Calculated properties

Compound & Space group & System & Method & Result & lab value \\
\hline
GeSi2O6 & C2 & Al substituting for Si, 1 in 8 & r2SCAN meta-GGA & cell length a 8.686 Å; b lattice parameter 4.952 Å; lattice parameter c 5.503 Å; average of the 4 shortest interatomic distances from the doping site 1.736 Å; ΔV/V (per-atom volumes) 1.879 % & - \\
SrInAl2As & P3m1 & - & DFT (PBEsol) & cell length a 4.386 Å; lattice parameter c 7.558 Å & - \\
rutile-type ZrO2 & P42/mnm & - & DFT (PBEsol) & cell length a 4.852 Å; lattice parameter c 3.240 Å; mass per unit volume 5.364 g/cm³; mean NN distance 2.098 Å; shortest interatomic distance d_min 2.098 Å & ZrO2 (phase not stated): density 6000 kg/m³ (engineering ceramic) \\
NbW2S4Se2 & Cm & Br substituting for S (site 3 of 4), 1 in 12 & r2SCAN+D3(BJ) & cell length a 12.64 Å; b lattice parameter 3.277 Å; lattice parameter c 9.857 Å; average of the 3 shortest interatomic distances from the doping site 2.585 Å; ΔV/V (per-atom volumes) 1.572 % & - \\